orthorhombic Ti₄Ni₂Si₃Ge (space group Amm2) by PBEsol -> density of states within about 0.2 eV of the Fermi level 0.596 states/eV per atom
monoclinic Cd₂Hg₃S₂Te₃ (space group Cm) by MACE-MPA-0 (machine-learned potential) -> energy of formation -0.3 eV per atom
orthorhombic Cs₂YbBrCl₃ (space group Cmme) by HSE06 -> density 3.938 g/cm³, mean distance to the nearest neighbour 2.928 Å, lattice constant a 7.770 Å, lattice constant b 17.31 Å, lattice constant c 7.840 Å
tetragonal USeAs (space group P4/nmm) by r²SCAN (remark: doubtful) -> lowest optical phonon at the zone centre (negative if imaginary) 57.89 cm⁻¹
CO2 (space group P42/mnm), at 2 GPa by HSE06 -> calculated band gap 8.5 eV
cubic MoCu₃Se₄ (space group P-43m) by PET-OMat-S (machine-learned potential) -> bulk modulus 32 GPa
tetragonal K₃FeO₄ (space group I4/mmm) by LAK -> largest spin moment on one atom 3.101 μB
rhombohedral CdHgSeTe (space group R3m) by HSE06 -> energy of formation -0.5 eV per atom
YRu3AlSb (space group P-6m2) by HSE06 (remark: doubtful) -> density of states within about 0.2 eV of the Fermi level 0.459 states/eV per atom
rhombohedral Ag₃Mn₃VS₈ (space group R-3m) by PBEsol -> volume 17 Å³ per atom
tetragonal CoCuAl₂ (space group I4/mmm), +2% uniaxial strain along [110], other dimensions held by PBEsol -> density of states within about 0.2 eV of the Fermi level 0.490 states/eV per atom, energy relative to the unstrained cell 3.103 meV/atom, uniaxial stress, positive in tension 4.041 GPa
orthorhombic WSn₂ (space group Fddd) by r²SCAN -> lattice constant a 5.528 Å, lattice constant b 9.577 Å, lattice constant c 18.94 Å, density 11.16 g/cm³, mean distance to the nearest neighbour 2.827 Å